DFT results

## AlTaO4 (Pbcn), +2% uniaxial strain along [010], other dimensions held
PBE results
mean electron effective mass: 0.89 m_e

## rhombohedral ordered Sn₀.₅Ge₀.₅ (R3m)
PBE+D3(BJ) results
formation energy: 0.1 eV/atom